YAl7N8 in Cm | DFT (r2SCAN) | lattice thermal conductivity along a at 300 K by the Boltzmann equation in r2SCAN 39.49 W/(m K) | lattice thermal conductivity along b at 300 K by the Boltzmann equation in r2SCAN 42.92 W/(m K) | lattice thermal conductivity along c at 300 K by the Boltzmann equation in r2SCAN 40.89 W/(m K) | free path beyond which half of the heat is carried at 300 K by the Boltzmann equation in r2SCAN 122.2 nm | mean lattice thermal conductivity with one isotope of each element at 300 K by the Boltzmann equation in r2SCAN 41.07 W/(m K) | share of the heat-carrying phonons' scattering that is by four-phonon collisions at 300 K by the Boltzmann equation in r2SCAN 1.6 %
SbAsTe3 in C2/m | r2SCAN+rVV10 | lattice thermal conductivity along a at 300 K by the Boltzmann equation in r2SCAN 0.66 W/(m K) | lattice thermal conductivity along b at 300 K by the Boltzmann equation in r2SCAN 1.78 W/(m K) | lattice thermal conductivity along c at 300 K by the Boltzmann equation in r2SCAN 1.09 W/(m K) | free path beyond which half of the heat is carried at 300 K by the Boltzmann equation in r2SCAN 15.1 nm | mean lattice thermal conductivity with one isotope of each element at 300 K by the Boltzmann equation in r2SCAN 1.17 W/(m K) | share of the heat-carrying phonons' scattering that is by four-phonon collisions at 300 K by the Boltzmann equation in r2SCAN 10.0 %